{"compound": "4H-SiC", "system": "nickel dopant on a silicon site (Ni_Si), 4H polytype, hexagonal (h) Si site, charge -1, 3 unpaired electrons, no free-carrier scattering, averaged over directions", "method": "r2SCAN + T-matrix and Boltzmann transport", "remark": "this method missed its lab check on dopants that give free carriers; the defect's scattering is probably a little low; leaves out scattering by the defect's spin or reorientation", "defect density required to reduce the lattice thermal conductivity by 10% at room temperature [cm⁻³]": 5e+18, "defect density required to reduce the lattice thermal conductivity by 50% at room temperature [cm⁻³]": 1.1e+20}